Computed values

Crystal	Symmetry	Method	Volume [Å³/atom]
tetragonal AsSeSn<sub>2</sub>	P4/mmm	PBEsol	24.7
monoclinic O<sub>4</sub>PSb	P2<sub>1</sub>/m	r2SCAN+rVV10	13.4